DFT results

[PBEsol] Pd₂Cd₅In in P3m1: DOS within ~0.4 eV of EF = 0.305 states/eV per atom
[HSE06] Ni₃ZnAl₂ in P4/mmm: DOS within ~0.4 eV of EF = 0.347 states/eV per atom
[PBEsol] PdAu2Sn3 in R-3c, Ni substituting for Pd, 1 in 4: DOS within ~0.4 eV of EF = 0.387 states/eV per atom
[HSE06] TiRh₅Zn₂ in I4/mmm: DOS within ~0.4 eV of EF = 0.381 states/eV per atom
[HSE06] Ni₄Cu in C2/m (remark: doubtful: the cell isn't fully relaxed): DOS within ~0.4 eV of EF = 0.348 states/eV per atom, spin polarization around the Fermi energy = -35.62 %, maximum atom-resolved spin moment = 0.965 μB
[r²SCAN] WSi₄C₅ in R3m, vanadium-for-tungsten substitution, 1 of 4 replaced: DOS within ~0.4 eV of EF = 0.204 states/eV per atom
[WC] ordered InP₀.₅As₀.₅ in P3m1: DOS within ~0.4 eV of EF = 0.406 states/eV per atom
[r²SCAN] YCu₄Al₂ in I4/mmm, Au_Cu defect, 1 of 16 replaced: DOS within ~0.4 eV of EF = 0.345 states/eV per atom
[r2SCAN+SOC] BaPtPd2Ga4 in R-3m, In substituting for Ga (13-fold site), 1 in 16: DOS within ~0.4 eV of EF = 0.354 states/eV per atom
[HSE06] Cu₂Sn in P4/nmm, Bi_Sn defect, 1 of 8 replaced: DOS within ~0.4 eV of EF = 0.269 states/eV per atom
[rev-vdW-DF2] Ti₅Se₄ in I4/m, Li_Ti defect (12-fold site), 4% Li-doped: DOS within ~0.4 eV of EF = 0.774 states/eV per atom
[HSE06] La₂RhNiB₂N₂ in P4̄m2, Al_B defect, 12.5% Al-doped: DOS within ~0.4 eV of EF = 0.241 states/eV per atom